Calculated properties

Calculations on Al2Pd2La (#129) with rev-vdW-DF2 (remark: doubtful: it includes the strain energy of another functional's geometry) yield a formation energy of -0.88 eV per atom. Calculations on MnTiO4 (#14) with WC yield a largest spin moment on one atom of 2.505 μB. Calculations on Ti5TaC4 (#156) with r²SCAN+D3(BJ)-ATM yield a magnetic moment of 0.10 μB per atom. With PET-OMAD-S (machine-learned potential), we obtain for Al3N2As (#119) (under biaxial strain of -1.5% in the (001) plane) an energy relative to the unstrained cell of 2.797 meV/atom and a mean in-plane stress, positive in tension of -2.189 GPa. Calculations on CH3GeNO (#62) with GLLB-SC yield a calculated band gap of 8.44 eV. With DFT (PBEsol), we obtain for Mg4La2NdCu4 (Immm) (remark: doubtful: the cells may be in different spin or electronic states, so their differences needn't come from the stated change) a magnetic moment of 0.34 μB per atom. With rVV10, we obtain for PtNbSe2Te2 (#164) a formation energy of -0.35 eV per atom. Calculations on ordered Mg0.2Cd0.8Se0.2Te0.8 (#160) with PET-OMat-S+D3(BJ) (machine-learned potential) yield a bulk modulus of 41 GPa. With r²SCAN+SOC, we obtain for Ga5Sb2AsSe3 (#25) a calculated band gap of 0.54 eV. With r²SCAN+D3(BJ), we obtain for SrMgBi4O8 (Cm) (remark: doubtful) a hole mass (harmonic mean over directions) of 1.594 m_e. Calculations on ordered PbS0.4Se0.4Te0.2 (#12) with BLYP (remark: doubtful) yield an electron effective mass of 0.14 electron masses. Calculations on CoHoC (#131) with DFT (PBEsol) yield a volume of 14.4 Å³ per atom. With DFT (PBEsol), we obtain for ZnHgCaSi2 (#119) a formation energy of -0.23 eV per atom. Calculations on H4GeNI3 (#146) with r²SCAN+rVV10 (remark: doubtful: it relaxed to a cell whose proportions differ from the given one's by over 8%) yield a volume of 22.9 Å³ per atom. Calculations on Hf3Mn2Si4 (#12) (under biaxial strain of +1.5% in the (001) plane) with r2SCAN meta-GGA yield a volume of 15.4 Å³ per atom. Calculations on AlRuSr2O6 (#225) with BEEF-vdW (remark: not the ground state) yield a magnetic moment of 0.30 μB per atom. Calculations on InB3As4 (#8) with r2SCAN meta-GGA yield a mean distance from the As site to its first shell of neighbours of 1.965 Å. With DFT (PBEsol), we obtain for ordered Sb2S0.5Se2.5 (#12) (under biaxial strain of -3.6% in the (001) plane) a volume of 26.6 Å³ per atom. With GAM, we obtain for Mo5Ru4Nb (#123) a volume of 15.4 Å³ per atom. Calculations on C6H3Cl3 (C2/c) (-2.4% biaxial strain in the (001) plane, other dimensions held) with GW (G0W0 from r²SCAN) yield a calculated band gap of 6.21 eV. With r2SCAN meta-GGA, we obtain for PdSi (#221) a formation energy of -0.18 eV per atom. In experiments on PdSi (Pnma), the formation enthalpy is -0.3 eV/atom. With PBEsol+DMFT, we obtain for Pd6Pt2Fe (#12) a largest lasting moment of a d shell in the paramagnet of 3.062 μB and a largest instantaneous moment of a d shell of 3.158 μB. Calculations on Ir3Co (I4/mmm) (+2% uniaxial strain along [001]) with WC yield a calculated band gap of 0.00 eV. With rVV10, we obtain for Ga2B4N5As (#156) (lattice fixed to that of Ga2B4N5P) a density of states within about 0.4 eV of the Fermi level of 0.236 states/eV per atom. Calculations on SnPb2S3 (#59) with r2SCAN meta-GGA yield a volume of 26.6 Å³ per atom. With BEEF-vdW, we obtain for BeHg2Te3 (#164) a density of states within about 0.2 eV of the Fermi level of 0.596 states/eV per atom. Calculations on In2SiO (#122) with BEEF-vdW yield a formation energy of -0.38 eV per atom. Calculations on Zn2AlSbO6 (#146) with r2SCAN meta-GGA yield a formation energy of -2.07 eV per atom. With PBEsol+DMFT, we obtain for ordered SrCuCrTe0.5S2.5 (#6) a largest lasting moment of a d shell in the paramagnet of 3.209 μB and a largest instantaneous moment of a d shell of 3.402 μB. With PBEsol+DMFT, we obtain for Hf3Ti3CoSb2 (P-62m) (on the lattice of Hf3Zr3CoSb2) a largest lasting moment of a d shell in the paramagnet of 0.297 μB, a largest instantaneous moment of a d shell of 1.699 μB and a mass enhancement of the quasiparticles of 1.254. With PBEsol+DMFT, we obtain for V5Se4 (#87) (+1.5% [100] uniaxial strain) a largest lasting moment of a d shell in the paramagnet of 0.405 μB, a largest instantaneous moment of a d shell of 1.944 μB and a mass enhancement of the quasiparticles of 1.427. Calculations on Nb2GaC MAX phase (P63/mmc) (+2.4% uniaxial strain along [11-20]) with DFT (PBEsol) yield a density of states within about 0.2 eV of the Fermi level of 0.441 states/eV per atom, an energy relative to the unstrained cell of 6.545 meV/atom and a uniaxial stress, positive in tension of 5.984 GPa.